Computed values

According to PET-OMat-S (machine-learned potential), MnAgZnIn (space group P4mm, #99) (-2.25% uniaxial strain along [110], other dimensions held) (remark: doubtful: it relaxed to a cell whose proportions differ from the given one's by over 8%; without LO-TO splitting) has a highest phonon wavenumber at q = 0 (without LO–TO splitting) of 210 1/cm.

According to rVV10, S (space group Cmcm, #63) (at 8 GPa) (remark: without LO-TO splitting) has a highest phonon wavenumber at q = 0 (without LO–TO splitting) of 722 1/cm. Measurements on S (orthorhombic (rhombic), Fddd) at ambient pressure find a highest zone-centre phonon of 477 cm⁻¹ (100 K, Raman-active Ag internal mode, Raman scattering).

At the PBEsol level, MgZn5O6 (space group P31m, #157) (remark: doubtful) shows a direction-averaged optical dielectric constant of 4.581, an average lattice thermal conductivity at 300 K of 27.18 W/m·K, a basal-plane (⊥ c) lattice thermal conductivity at T = 300 K of 26.10 W/m·K, a κ_ph ∥ c at 300 K of 29.35 W/m·K, a mean phonon thermal conductivity κ_ph at 300 K, excluding phonon-isotope scattering of 29.34 W/m·K and a direction-averaged n(0) of 2.140.

At the HISS level, Rb3La3S3Te2Se (space group Cm) (on the lattice of K3La3S3Te2Se) shows a calculated E_g^dir of 3.176 eV.

At the PET-MAD-S 1.6 (machine-learned potential) level, ScAsO3 (space group R3m, #160) shows a bulk modulus K of 92 GPa.

At the PBEsol level, ordered Mg0.5Cd0.5GeP2 (space group I-4, #82) shows a bulk modulus K of 71 GPa.

According to evGW@r2SCAN, ordered LiMg0.5Zn0.5As (space group P-4m2, #115) (1 + 1 superlattice) has a calculated electronic band gap of 1.91 eV.

At the PBEsol level, MoIr3 (space group Pm-3m, #221) shows an electron-phonon coupling parameter of 0.467 and a mean free path of electrons at 300 K of 5.591 nm.

At the r²SCAN level, ordered Hf0.5Zr0.5Ni2Cu3 (space group Immm, #71) shows a D(E) averaged from about 0.4 eV below to about 0.4 eV above E_F of 0.550 states/eV per atom, a Γ-point frequency of the computational cell's topmost phonon branch of 366.8 1/cm and an excess enthalpy over a mechanical mixture of P6/mmm ZrNi2Cu3 and P6/mmm HfNi2Cu3 of 0.197 meV atom⁻¹.

According to PBEsol, HfRhCuSn (space group F-43m) has a volumetric mass density of 11.86 g/cm³, an average nearest-neighbor distance of 2.763 Å, a cell length a of 6.380 Å and a mean distance d_avg of the 8 nearest atoms from the Cu site of 2.763 Å.

According to LDA, ordered In1.5Ga1.5AsBi2 (space group Pmm2, #25) (remark: doubtful: it includes the strain energy of another functional's geometry) has a formation energy per atom of -0.01 eV per atom.

At the PET-OMat-S (machine-learned potential) level, Ti3N4 (space group R-3m, #166) (remark: without LO-TO splitting) shows a highest phonon wavenumber at q = 0 (without LO–TO splitting) of 685 1/cm.

At the PBEsol level, ordered In0.25Ga0.75N (space group Amm2, #38) shows a volume per atom of 12.4 Å3/atom.

At the PBEsol level, Ba4TeO3 (space group Pm-3m, #221) (remark: doubtful: the cell and its end members may not have kept one structure) shows an excess enthalpy over a mechanical mixture of Fm-3m BaO and Fm-3m BaTe of 531.7 meV atom⁻¹.

According to r²SCAN, La3FeNiAu2 (space group Cm, #8) (remark: not the ground state; doubtful: the cells may be in different spin or electronic states, so their differences needn't come from the stated change) has an excess enthalpy over a mechanical mixture of C2/m La3Ni2Au2 and C2/m La3Fe2Au2 of -51.56 meV atom⁻¹.

At the PBEsol level, NbAs2 (space group C2/m, #12) (+3% biaxial strain in the (100) plane) shows a total energy per atom referenced to zero strain of 24.34 meV atom⁻¹ and an average in-plane stress (σ_xx + σ_yy)/2 (tensile > 0) of 6.998 GPa.

At the r²SCAN level, ordered Hf0.5Zr0.5PtGa2 (space group Amm2, #38) shows a D(E) averaged from about 0.4 eV below to about 0.4 eV above E_F of 0.359 states/eV per atom, a Γ-point frequency of the computational cell's topmost phonon branch of 249.0 1/cm and an excess enthalpy over a mechanical mixture of Cmcm ZrPtGa2 and Cmcm HfPtGa2 of -0.434 meV atom⁻¹.

According to r²SCAN, ordered CdS0.2Te0.8 (space group Imm2, #44) (remark: doubtful) has a static ε_r of 10.7.

At the SevenNet-l3i5 (machine-learned potential) level, CaPbCdO2Cl2 (space group Cm) shows a min. optical phonon freq. at Γ (imag. as negative) of 50.87 1/cm.

According to r²SCAN, ZnScSe2 (space group P4/mmm) (on the lattice of MgScSe2) has a basal-plane ρλ of 13.11 10⁻¹⁶ Ω m² and a product of resistivity and electron mean free path along the c direction of 17.59 10⁻¹⁶ Ω m².

According to LC-ωPBE, Ba4Ge3O10 (space group I4/mmm, #139) (+1.5% uniaxial strain along [110]) has a calculated electronic band gap of 7.48 eV.

At the r²SCAN level, Na2LiTlI4 (space group Cmmm) (+0.5% biaxial strain in the (010) plane) shows a total energy per atom referenced to zero strain of 0.198 meV atom⁻¹ and an average in-plane stress (σ_xx + σ_yy)/2 (tensile > 0) of 0.180 GPa.

According to HSE12, Cs2SrZnBi2 (space group P-4m2, #115) (remark: without LO-TO splitting) has a highest phonon wavenumber at q = 0 (without LO–TO splitting) of 147 1/cm.

At the HSE06 level, ordered Al0.5Ga1.5Se2Te (space group Cm, #8) shows a volume per atom of 28.1 Å3/atom.